Calculated properties

| compound | case | theory | quadrupole coupling eQVzz/h of ⁶⁹Ga [MHz] | net spin on the atom (in its Voronoi cell) [electrons] |
|---|---|---|---|---|
| GaN | Zn_Ga-Zn_Ga associate, charge -1, spin 1/2, about Cs symmetry, nucleus: Ga with 4 N at 1.92 to 1.95 Å, 1.92 Å from the atom with the most spin | r2SCAN on HSE06 geometries | -7.47 | -0.004 |